First-principles data

Task: estimate the r²SCAN result for Ag$_{5}$Au$_{6}$Bi (No. 71).
Answer: ΔE$_{f}$ 0.0 eV atom⁻¹

Task: estimate the r²SCAN result for Mg$_{5}$Au$_{3}$ (No. 193).
Answer: 5d-projected electron count per Au site in the occupied bands 9.8 and centroid of the occupied Au 5d PDOS (E$_{F}$ = 0) -5.10 eV

Q: What does r²SCAN give for Pd$_{3}$Cu$_{2}$Au$_{8}$ (No. 10)?
A: The mean Pd Bader volume is 15.3 Å^3, the mean Cu Bader volume is 10.8 Å^3 and the mean Au Bader volume is 18.2 Å^3.

Q: What does r²SCAN give for 189Os Mössbauer spectroscopy of ThOsH$_{6}$ (No. 166)?
A: The Os isomer shift relative to a ¹⁸⁹Ir source is -0.34 mm/s.

Q: What does r2SCAN+U shifted to the HSE06 gap give for BaFe$_{2}$(SeO$_{3}$)$_{4}$ (No. 13)?
A: The principal refractive index at 589 nm (axis inclined 7° to c) is 1.92, the n(589 nm) nearly ⊥ bc is 2.00 and the index of refraction along b at a wavelength of 589 nm is 2.06.

Q: What does r²SCAN give for Y$_{5}$Ru$_{2}$Rh (No. 140)?
A: The Y 4d PDOS at E$_{F}$ (states/eV/Y atom) is 0.50, the Ru 4d PDOS at E$_{F}$ (states/eV/Ru atom) is 0.42 and the Rh 4d PDOS at E$_{F}$ (states/eV/Rh atom) is 0.15.

Task: estimate the r²SCAN result for Ga17Al12 (I-43m).
Answer: density ρ 5.00 g/cm³

Q: What does HSE give for CeCdAsN (No. 129)?
A: The theoretical direct gap E$_{g}$^dir is 0.82 eV, the theoretical energy gap including spin-orbit interaction is 0.64 eV and the theoretical SOC-corrected minimum direct gap is 0.64 eV.